{"formula": "FeLi2O3", "sg": "Fdd2, no. 43", "xc": "r2SCAN+U", "maximum on-site magnetic moment [Bohr magnetons]": 3.94, "magnetic polarization J [T]": 0.00, "energetic preference for ferromagnetism over the lowest-lying alternative ordering [meV per magnetic atom]": -9}
{"formula": "Ga2BeIr2Nb2", "sg": "P-4m2, no. 115", "xc": "DFT-r2SCAN", "enthalpy of formation [eV atom⁻¹]": -0.5}
{"formula": "Cu3LiBr3Cl", "sg": "R3m, no. 160", "xc": "DFT-HSE06", "computed minimum direct band gap [eV]": 2.88}
{"formula": "Cs2ZrF6", "sg": "Fm-3m", "xc": "r2SCAN+rVV10", "enthalpy of formation [eV atom⁻¹]": -3.7}
{"formula": "YCmH3", "sg": "Fd-3m, no. 227", "xc": "DFT-r2SCAN", "mass per unit volume [g cm⁻³]": 7.74, "cohesive energy (E_coh) [eV atom⁻¹]": 3.60, "DOS at the Fermi level [per eV per atom]": 0.356}
{"formula": "vanadium(III) oxyfluoride (VOF)", "sg": "Pmn21, no. 31", "xc": "r2SCAN+U", "enthalpy of formation [eV atom⁻¹]": -2.8}
{"formula": "PtNiY2", "sg": "Pmc21, no. 26", "xc": "DFT-r2SCAN", "computed E_gap [eV]": 0.0}
{"formula": "ZnMg2P2", "sg": "P-3m1, no. 164", "xc": "DFT-r2SCAN", "electronic dielectric permittivity ε_el (r2SCAN meta-GGA)": 9.36}
{"formula": "FeBrCl", "sg": "Pmn21", "xc": "r2SCAN+U+rVV10", "average volume per atom [A^3/atom]": 23}
{"formula": "cesium tetrabromocuprate(II) (Cs2CuBr4)", "sg": "Pnma, no. 62", "xc": "a test of r2SCAN+rVV10's magnetic order (no splitting calculated)", "mean AM spin splitting at the HSE06 level [eV]": 0.000}
{"formula": "Gd2S3", "sg": "I-42d", "xc": "DFT-r2SCAN", "mass per unit volume [g cm⁻³]": 6.13, "energy above the convex hull of competing phases [meV atom⁻¹]": 27, "cohesive energy (E_coh) [eV atom⁻¹]": 5.71, "lab value": "Gd2S3 (phase not stated): density = 6.1 g/cm³"}
{"formula": "rhombohedral graphite (carbon)", "xc": "DFT-HSE06", "computed E_gap [eV]": 0.0, "lab value": "C (phase not stated): band gap = 5.5 eV (indirect)"}
{"formula": "perovskite PdSrH3", "xc": "DFT-r2SCAN", "magnetic moment [Bohr magnetons per atom]": 0.0}
{"formula": "MgNi2GaH", "sg": "P4/mmm", "xc": "DFT (LDA)", "enthalpy of formation [eV atom⁻¹]": -0.4}
{"formula": "V2HfN3", "sg": "P2/c, no. 13", "xc": "DFT-r2SCAN", "maximum on-site magnetic moment [Bohr magnetons]": 1.43, "magnetic polarization J [T]": 0.00, "energetic preference for ferromagnetism over the lowest-lying alternative ordering [meV per magnetic atom]": -249}
{"formula": "silver(III) fluoride (AgF3)", "sg": "R-3c, no. 167", "xc": "DFT-PBE", "average volume per atom [A^3/atom]": 17}